compound & symmetry & system & theory & remark & result \\
\hline
BaAu2SnS4 & I222 & (010) surface, 11.5 Å film & r²SCAN & - & theoretical band gap 1.86 eV \\
monoclinic intermetallic Ta$_2$WMo$_8$ & C2/m & - & PET-OMat-S (machine-learned potential) & - & cell volume per atom 16.2 Å^3/atom \\
CaSn4Se5 & Immm & neutral Se vacancy (site 1 of 3), 30-atom cell, from the pure elements & MACE-MPA-0 (machine-learned potential) & - & energy of formation 2.15 eV \\
trigonal Al$_{6}$Cu$_{2}$CoRh & P3m1, trigonal & neutral Co$_{Al}$ (next to 6 Al, 4 Cu and 1 Rh), 30-atom cell, μ$_{i}$ = μ$_{i}$(pure element) & SevenNet-0 (machine-learned potential) & - & energy of formation 0.75 eV \\
rhombohedral In$_3$Te$_4$ (indium telluride) & R-3m & substitutional strontium impurity at the indium site (site 1 of 2), 1 in 12 & rVV10 & - & energy of substitution -2.13 eV \\
tetragonal Sr$_3$Co$_2$O$_4$Cl$_2$ & I4/mmm & (101)-oriented surface, 7.6 Å film & HSE & doubtful: the run may have ended in a false, metastable or unconverged electronic or spin state & maximum site-projected spin moment 2.554 Bohr magnetons \\
carbon nitride imide (HC$_2$N$_3$) & - & (110)-oriented surface, 7.7 Å film & r²SCAN & - & E$_{surf}$ 0.32 J/m^2 \\
orthorhombic PNF$_2$ & Cmc2$_1$ & substitutional molybdenum impurity at the phosphorus site, 1 in 8 & r2SCAN+D3(BJ) & - & net spin magnetisation per cell 1 Bohr magnetons \\
Sc2TeSeCl2 & C2/c & - & rev-vdW-DF2 & - & formation energy per atom -1.83 eV atom⁻¹ \\
orthorhombic intermetallic CaNi$_2$Pd$_2$Ga$_6$ & Amm2 & - & AM05 & doubtful: it includes the strain energy of another functional's geometry & formation energy per atom -0.53 eV atom⁻¹ \\
tetragonal MnRh$_5$Se$_8$ (manganese rhodium selenide) & I-4m2 & substitutional phosphorus impurity at the selenium site (next to 4 Rh), 1 in 16 & PET-OMat-S (machine-learned potential) & - & energy of substitution -0.06 eV \\
VW2Cr3 & P4/mmm & - & vdW-DF-cx & doubtful: it includes the strain energy of another functional's geometry & formation energy per atom -0.02 eV atom⁻¹ \\
ZrSe2 & P63mc & sheet, 2 layers & HSE06+D3 & - & average nearest-neighbor distance 2.685 Å; height difference Δz between the highest and lowest atoms 9.569 Å; average spacing between adjacent layers 6.438 Å \\
tetragonal intermetallic Mg$_8$Bi & I4/mmm & (100)-oriented surface, 9.7 Å film & HSEsol+SOC & doubtful: it includes the strain energy of another functional's geometry & E$_{surf}$ 0.75 J/m^2 \\
In2AlGaS3Se & - & sheet & TPSS & doubtful: it includes the strain energy of another functional's geometry & formation energy per atom -0.64 eV atom⁻¹ \\
YPd2Si & P63/mmc & (11-20) surface, 10.6 Å film & SOGGA & doubtful: it includes the strain energy of another functional's geometry & E$_{surf}$ 1.65 J/m^2 \\
tetragonal intermetallic CaZn$_3$Al & I4mm & substitutional nickel impurity at the zinc site (4-fold site), 1 in 15 & r2SCAN+rVV10 & - & energy of substitution 0.04 eV \\
hexagonal ScSe (scandium selenide) & P6$_3$/mmc & (11-20)-oriented surface, 3.7 Å film & GGA-PBEsol & - & E$_{surf}$ 0.71 J/m^2 \\
trigonal Ti$_{10}$Ga$_6$N (titanium gallium nitride) & P-31m & substitutional aluminum impurity at the gallium site, 8.33% Al & HSE & - & electronic density of states near the Fermi level (within about 0.4 eV) 0.622 states/eV per atom \\
orthorhombic Li$_4$GeO$_4$ & Cmcm & - & evGW0@r2SCAN & - & theoretical band gap 7.51 eV \\
tetragonal intermetallic VFeGa & I4mm & - & r2SCAN+rVV10 & - & formation energy per atom -0.06 eV atom⁻¹ \\
monoclinic intermetallic YSn & P2$_1$/m & - & r²SCAN & - & electronic density of states near the Fermi level (within about 0.4 eV) 0.516 states/eV per atom; isotropic shear modulus μ (Hill approximation) 37.36 GPa; modulus of elasticity (Hill average) 95.04 GPa; Poisson's ratio (Hill) 0.272; v$_L$ (polycrystal) 4.366 km/s; shear sound speed (polycrystalline) 2.443 km/s \\
rhombohedral Sc$_2$Te$_3$ (scandium telluride) & R-3 & (11-20)-oriented surface, 10.6 Å film & SCAN & - & electron affinity 4.87 eV \\
TiSi4C5 & I-4 & neutral Ti vacancy, 40-atom cell, from the pure elements & AM05 & doubtful: it includes the strain energy of another functional's geometry & energy of formation 7.14 eV \\
tetragonal intermetallic Ti$_3$Ru$_2$ & P4/mmm & neutral ruthenium antisite on the titanium site (site 2 of 4), 40-atom cell, Ru-rich & HSE & doubtful: it includes the strain energy of another functional's geometry & energy of formation -2.43 eV \\
monoclinic PdCuP$_2$O$_7$ & C2 & neutral vacancy on the oxygen sublattice (site 4 of 4), 33-atom cell & GGA-PBEsol & not the ground state & electronic density of states near the Fermi level (within about 0.4 eV) 0.438 states/eV per atom; degree of spin polarisation around E$_F$ -6.69 %; maximum site-projected spin moment 0.636 Bohr magnetons \\
tetragonal CaMgTe$_2$Mo$_2$O$_{12}$ & P-4 & - & r²SCAN & doubtful: it includes the strain energy of another functional's geometry & mixing enthalpy with respect to P21212 MgTeMoO$_6$ and P21212 CaTeMoO$_6$ -1.982 meV atom⁻¹ \\
orthorhombic intermetallic Ta$_4$Nb$_5$W & Amm2 & - & HSE & - & electronic density of states near the Fermi level (within about 0.4 eV) 1.051 states/eV per atom; mixing enthalpy with respect to I4/mmm Ta$_2$W$_3$ and I4/mmm Ta$_2$Nb$_3$ 6.507 meV atom⁻¹ \\
tetragonal intermetallic TiTa$_2$ & I4/mmm & (110)-oriented surface, 13.9 Å film & GGA-PBEsol & - & workfunction 4.75 eV \\
trigonal RhMn$_3$Se$_8$ (rhodium manganese selenide) & P-3m1 & - & HSE & - & electronic density of states near the Fermi level (within about 0.4 eV) 0.230 states/eV per atom; degree of spin polarisation around E$_F$ 58.41 %; maximum site-projected spin moment 3.708 Bohr magnetons \\
monoclinic intermetallic MgNi$_3$ & C2/m & substitutional indium impurity at the magnesium site (20-fold site), 1 in 9 & r²SCAN & - & electronic density of states near the Fermi level (within about 0.4 eV) 0.931 states/eV per atom; degree of spin polarisation around E$_F$ -48.22 %; net spin magnetisation per cell 11.81 Bohr magnetons; maximum site-projected spin moment 0.512 Bohr magnetons \\
pyrite-type MgSe2 & Pa-3 & Br substituting for Se, 1 in 16 & rSCAN & - & net spin magnetisation per cell 1 Bohr magnetons; maximum site-projected spin moment 0.454 Bohr magnetons \\